First-principles data

| Formula | Space group | System | Functional | Result |
|---|---|---|---|---|
| NbMoSe2S2 | P3m1 | 4 + 4 superlattice | LDA | density of states N(E) averaged over approximately E<sub>F</sub> ± 0.4 eV 0.399 states/eV per atom |
| BaSrZrSnO<sub>6</sub> | Pmm2 | superlattice, 2/2 stacking | rigid-ion Morse (force field) | G<sub>H</sub> 96.50 GPa; Hill Young's modulus E<sub>H</sub> 242.6 GPa; VRH Poisson's ratio 0.257; polycrystalline longitudinal sound velocity 6.888 km s⁻¹; polycrystalline transverse sound velocity 3.938 km s⁻¹; θ<sub>D</sub> from the mean sound velocity 538.4 K |
| SbTe<sub>4</sub> | P4/mcc | - | PBE | density of states N(E) averaged over approximately E<sub>F</sub> ± 0.4 eV 0.382 states/eV per atom |
| Cd<sub>2</sub>TeSe | P6<sub>3</sub>mc | - | r2SCAN | atomic volume 32.0 A^3/atom |